Calculated properties

At the DFT-PBE level, Cs2CaPdCl6 [I4/mmm] shows a calculated smallest direct band-gap energy Eg,dir of 1.11 eV.

According to DFT-r2SCAN, Rh3Si2Sr [P6/mmm] has an E_form of -0.93 eV atom⁻¹.

According to DFT-r2SCAN, Cu5Mn4F18 [P21/c] (remark: the magnetic order is undecided) has a highest magnetic moment on any atom of 4.08 μB, a saturation magnetisation μ_0M_s of 0.54 T and a min(E_non-FM) − EFM of -62 meV per magnetic atom.

According to DFT-r2SCAN, AlAuHf [F-43m] has an average volume per atom of 20.2 Å³ per atom.

According to DFT-r2SCAN, barium nickel fluoride [Cmc21] has a ρ of 5.21 g/cm3, a ΔE vs. competing phases of 1 meV per atom and a cohesive energy of 4.94 eV atom⁻¹.

At the r²SCAN+rVV10 level, Au2BiK [P4/nmm] shows a magnetic moment of 0.00 μB/atom.

According to DFT-r2SCAN, EuNaOs4P4 [Cmmm] has an E_form of -0.60 eV atom⁻¹.

At the DFT-r2SCAN level, Ag4F5Na [R-3m] shows an average volume per atom of 13.8 Å³ per atom.